Simulation summary

Crystal, System, Theory, "Bader atomic charge of the Ti atom taking part in the reaction, at the transition state [e]", "Bader atomic charge of the C atom taking part in the reaction, at the transition state [e]", "Bader atomic charge of the H atom taking part in the reaction, at the transition state [e]"
bare TiN(100), "reaction SiMe2(NMe2)2 → C6H17N2Si* + H* (by C-H scission, on the surface's metal atoms; SiMe2(NMe2)2 = bis(dimethylamino)dimethylsilane), 1.16 nm² cell", r2SCAN+rVV10, 1.83, -1.06, -0.22